First-principles data

With PBEsol, we obtain for the polar Pca2₁ phase of ZrO2 with 6.25 cat.% Na and compensating vacancies on 4.69% of O sites (no applied stress, one SQS realization with cell contents Zr30Na2O61) (remark: not checked against measurements) a lattice constant a of 5.234 Å, a lattice constant b of 5.060 Å and a lattice constant c of 5.123 Å.
Calculations on phosphorus-substituted Al0.67Sc0.33N in the layered hexagonal structure held planar, with 4.17% of anion sites occupied by P (no applied stress, one SQS realization with cell contents Al32Sc16P2N46) with LDA (remark: not checked against measurements) yield a lattice constant a of 3.455 Å and a lattice constant c of 4.231 Å.
With PBEsol, we obtain for rock salt AlN with P on 8.33% of the anion sites (stress-free, Al48P4N44 cell) (remark: not checked against measurements) a lattice constant a of 4.156 Å.
With r2SCAN+rVV10, we obtain for vacancy-compensated Si-doped ZnO in the layered hexagonal phase, kept flat, with 2.08% Si and 2.08% vacancies per cation site (no applied stress, one SQS realization with cell contents Zn46SiO48) (remark: not checked against measurements) a lattice constant a of 3.409 Å and a lattice constant c of 4.429 Å.